## strontium platinum copper silicide (SrPt$_{2}$CuSi$_{2}$) [#164]
DFT (PBEsol) results
lowest optical phonon at the zone centre (negative if imaginary): 69.46 cm⁻¹

## Mn-Co-Ga compound MnCo$_{3}$Ga$_{2}$ [#65]
DFT (PBEsol) results
longitudinal speed of sound in a polycrystal: 5.922 km/s
transverse speed of sound in a polycrystal: 3.070 km/s
elastic Debye temperature: 455.5 K